{"formula": "TiAlN2", "sg": "I41/amd, No. 141", "case": "point defect Cr_i, ordered phase of the alloy", "xc": "r2SCAN", "net Bader charge of chromium [e]": 0.10, "atomic magnetic moment of chromium [μB]": 0, "relaxation volume [Å³]": 20.6, "shortest Cr-N interatomic distance [Å]": 1.83, "shortest Cr-Al interatomic distance [Å]": 2.09, "shortest Cr-Ti interatomic distance [Å]": 2.25}
{"formula": "TaB2", "sg": "P6/mmm", "case": "Cr migration by the interstitial mechanism", "xc": "r2SCAN", "net Bader charge of the Cr atom in the transition state [e]": 0.26, "local magnetic moment on Cr in the transition state [μB]": 0, "saddle-point relaxation volume [Å³]": 19.6, "d_min(Cr-Ta) at the TS [Å]": 1.99, "d_min(Cr-B) at the TS [Å]": 2.03}
{"formula": "MoP (molybdenum monophosphide)", "sg": "P-6m2, No. 187", "case": "vacancy-assisted chromium migration, Mo-site substitutional–vacancy pair, vacancy also on the Mo site", "xc": "r2SCAN", "net Bader charge of the Cr atom in the transition state [e]": 0.91, "local magnetic moment on Cr in the transition state [μB]": 1.52, "saddle-point relaxation volume [Å³]": 1.1, "d_min(Cr-P) at the TS [Å]": 2.39}
{"formula": "TiSi (titanium monosilicide)", "sg": "Pnma, No. 62", "case": "point defect Cr_i", "xc": "r2SCAN", "net Bader charge of chromium [e]": -0.41, "atomic magnetic moment of chromium [μB]": 0.26, "relaxation volume [Å³]": 16.9, "shortest Cr-Ti interatomic distance [Å]": 2.26, "shortest Cr-Si interatomic distance [Å]": 2.28}